Q: What does our DFT code (PBEsol) give for Si: silicon with 2 C added and 4 Si removed, in charge state −2, structure aeb0fd?
A: The total energy change from the initial state is -1.98 eV.

Q: What does r²SCAN+rVV10 give for La2SbO2 (I4/mmm)?
A: The formation energy per atom is -2.99 eV per atom.

Task: estimate the r²SCAN+rVV10 result for RbLaPt4(0001) (R-3m).
Answer: E_surf 0.72 J m-2

Task: estimate the HSE06 hybrid DFT result for Na3ScV2O8 (C2/m).
Answer: calculated bandgap 4.80 eV

Q: What does GGA-PBEsol give for the Al–Ge(110) contact with 3 ML of ZnSe inserted at the interface?
A: The log10 of the gap-state density at midgap is 13.25 per eV and cm² and the interfacial separation energy is 1.06 J m-2.

Task: estimate the r2SCAN meta-GGA result for SnTe3O8 (Ia-3).
Answer: ρ 5.86 g/cm^3, energy relative to competing phases -17 meV per atom and E_coh 4.01 eV per atom
As measured, it has a density of 6.04 g/cm³ (cubic, calculated from lattice parameter, X-ray density).

Task: estimate the RPBE result for CsCl-type YCu(110).
Answer: E_ads(N) from RPBE -1.49 eV

Q: What does r2SCAN meta-GGA give for MoS2: monolayer MoS2 with 3 O and 1 Si added, structure b901be?
A: The total energy change from the initial state is -0.77 eV.

Q: What does r2SCAN meta-GGA give for a hydrogen interstitial in Sc4MgNi2Pd2 (I4/mmm)?
A: The H–host binding energy for a single guest atom is 1.04 eV, the ΔV on adding one H atom is 0.0 Å³ and the change in total magnetic moment of the cell on adding one H atom is 0.79 μ_B.

Task: estimate the r²SCAN+rVV10 result for NaScBr3F (Cmmm).
Answer: calculated bandgap 3.09 eV

Q: What does HSE06 hybrid DFT give for Li2ThTe3 (C2/m)?
A: The calculated Eg (direct) is 1.85 eV.

Task: estimate the GGA-PBE result for TlS (Fm-3m).
Answer: formation energy per atom -0.18 eV per atom
In experiments on TlS (I4/mcm), the formation enthalpy is -52.72 kJ/mol (298 K).

Q: What does VASP (r²SCAN) give for GaP:Mg (N_Mg = 3×10¹⁵ cm⁻³, ε = +0.6%) (remark: the next with an even envelope)?
A: The level spacing ΔE (ground to next level) is 33.3 meV.

Task: estimate the r²SCAN+rVV10 result for Hg2PCl2 (C2/m).
Answer: ρ 7.09 g/cm^3, energy relative to competing phases -15 meV per atom and E_coh 2.16 eV per atom

Task: estimate the HSE06+D3 result for Cs2Mg(CO3)2 (R-3m).
Answer: formation energy per atom -1.98 eV per atom

Task: estimate the GGA-PBE result for K2Zr3Se6 (C2/m).
Answer: volume per atom 27.8 A^3/atom